PBEsol gives monoclinic PdPtTe4 (C2/m) a bulk modulus of 68 GPa.
rev-vdW-DF2 gives a 2D form of monoclinic MoTaS2Se2 (P2/m) (1-layer) a formation energy of -0.8 eV per atom.
PBEsol predicts that rhombohedral GaCdAsS (R3m) has a bulk modulus of 65 GPa.
HSE12s predicts that triclinic Ge3SSeTe (P1) has a calculated widest gap near the Fermi level of 0.514 eV and a calculated gap between filled and empty levels of 0.514 eV.
r²SCAN+SOC predicts that Al_Ti (site 1 of 2) in rhombohedral MoVTi2C4 (R3m) (sublattice concentration 1/8) (remark: doubtful: the cells may differ in a second way, such as a distortion that only some of them made, so their differences needn't come from the stated change) has a density of states within about 0.4 eV of the Fermi level of 0.323 states/eV per atom.
r²SCAN+SOC gives a sheet of HfZrTa2Se8 a density of states within about 0.4 eV of the Fermi level of 0.398 states/eV per atom.
PBEsol gives hexagonal Al2NiPtTi2 (P-6m2) a bulk modulus of 160 GPa.
HSE06 predicts that S substituting for Br in LiBr (P42/mnm) (1 in 16) (remark: doubtful: it includes the strain energy of another functional's geometry) has a substitution energy of 2.8 eV.
r2SCAN gives Sc8SeS5 (Immm) a mean distance from Se to its 6 nearest neighbours of 2.682 Å.
HSE06 gives a neutral V-on-Ir antisite in V7Ir (I4/mmm) (32-atom cell) a density of states within about 0.4 eV of the Fermi level of 0.895 states/eV per atom.
r2SCAN predicts that Al_In in orthorhombic GaInBAs3 (Imm2) (sublattice concentration 1/5) has a lattice constant a of 3.830 Å, a lattice constant b of 3.835 Å, a lattice constant c of 17.04 Å, a mean distance from the doped site to its 4 nearest neighbours of 2.434 Å and a change in volume per atom of -1.563 %.
PBEsol+DMFT predicts that TiO2-II (Pbcn) has a largest lasting moment of a d shell in the paramagnet of 0.000 μB and a largest instantaneous moment of a d shell of 1.156 μB.
r2SCAN gives the monoclinic PtIrCa4 (001) surface (C2/c) (slab thickness = 10.5 Å) a mean distance to the nearest neighbour of 2.814 Å, a distance between the film's outermost nuclei of 9.461 Å and a shortest distance between two atoms of 2.624 Å.
HSE06 gives SnGe2SSe2 (P1) (remark: doubtful: the k-points may have missed a band edge, or a crossing of bands) a calculated gap between filled and empty levels of 0.194 eV.
PBEsol predicts that the cubic RhMoZr2 (110) surface (Fm-3m) (slab thickness = 4.6 Å) has a work function of 4.2 eV.
r²SCAN+rVV10 gives Ag2ZnSiTe4 (I-4) a calculated widest gap near the Fermi level of 1.056 eV and a calculated gap between filled and empty levels of 1.056 eV.
LDA predicts that orthorhombic Be2PN3 (Cmc2_1) has a calculated widest gap near the Fermi level of 4.771 eV and a calculated gap between filled and empty levels of 4.771 eV.
PET-OMat-S (machine-learned potential) predicts that the tetragonal CoLaPO (100) surface (P4/nmm) (slab thickness = 7.8 Å) has a surface energy of 0.9 J/m².
r2SCAN predicts that a neutral Se vacancy (next to 3 Cr and 1 Ni) in InCr4NiSe8 (F-43m) (28-atom cell, from the pure elements) (remark: doubtful) has a formation energy of 2.9 eV.
rev-vdW-DF2 predicts that triclinic GaTaOBr2Cl2 (P1) (remark: doubtful) has an electron effective mass of 0.88 electron masses.
r2SCAN predicts that the rhombohedral Nb3ZrC3 (11-20) surface (R3m) (slab thickness = 6.3 Å) has a surface energy of 3.0 J/m².
r2SCAN gives neutral Va_Ba (site 1 of 2) in hexagonal Ba3As2P (P-62m) (36-atom host supercell) a mean outward shift of the defect site's first shell of neighbours of 0.131 Å and a largest shift of a host atom of 0.205 Å.
r2SCAN predicts that Sb_S in tetragonal Ga2S2Te (I4_1md) (sublattice concentration 1/12) has a lattice constant a of 7.165 Å, a lattice constant c of 10.46 Å, a mean distance from the doped site to its 3 nearest neighbours of 2.627 Å and a change in volume per atom of 2.943 %.
optB86b-vdW gives C_N (site 3 of 4) in rhombohedral NbTi2Zr4N7 (R-3m) (14.3% C-doped) a density of states within about 0.4 eV of the Fermi level of 0.376 states/eV per atom.
PET-OMat-S (machine-learned potential) predicts that Co2PtNi3 (Amm2) has a shear modulus (Hill average) of 81.38 GPa, a Young's modulus (Hill average) of 213.3 GPa, a Poisson's ratio (Hill average) of 0.310, a longitudinal speed of sound in a polycrystal of 5.074 km/s, a transverse speed of sound in a polycrystal of 2.660 km/s and an elastic Debye temperature of 389.4 K.
SevenNet-l3i5 (machine-learned potential) predicts that a neutral Te interstitial in CdHgZn3Te5 (P1) (30-atom cell, from the pure elements) has a formation energy of 1.5 eV.
r2SCAN gives the rhombohedral Ga3Ag3Mg (11-20) surface (R-3m) (slab thickness = 8.3 Å) (remark: doubtful) a density of states within about 0.2 eV of the Fermi level of 0.308 states/eV per atom.
HSE06 gives neutral Va_Ga in tetragonal GaLiI4 (I-4) (supercell size: 48 atoms, reference: pure elements) (remark: doubtful: it includes the strain energy of another functional's geometry) a formation energy of 3.9 eV.
PBEsol+DMFT predicts that L12 PtFe3 has a largest lasting moment of a d shell in the paramagnet of 1.920 μB and a largest instantaneous moment of a d shell of 2.465 μB.
PBEsol predicts that the B2 ThSe (110) surface (slab thickness = 15.3 Å) has a density of states within about 0.2 eV of the Fermi level of 1.037 states/eV per atom.
HSE06 gives the rhombohedral TlLaSeTe (11-20) surface (R3m) (slab thickness = 11.2 Å) a surface energy of 0.5 J/m².
r2SCAN predicts that neutral Sb_In (site 2 of 3) in monoclinic In6As5Sb (C2) (36-atom host supercell) has a mean outward shift of the defect site's first shell of neighbours of 0.099 Å and a largest shift of a host atom of 0.210 Å.